Compound	Space group	System	Method	Remark	Total magnetic moment per atom [Bohr magnetons per atom]
CrPI	-	sheet	LDA	-	0.64
TaTiCo4Al2	P4/mmm	SL with (m, n) = (2, 2)	PBE	doubtful	0.08
Mn2CoNiSi2	P-3m1	2 + 2 superlattice	RPBE	-	0.80
W2ReMoSe8	P-6m2	SL with (m, n) = (2, 2)	PBE	-	0.03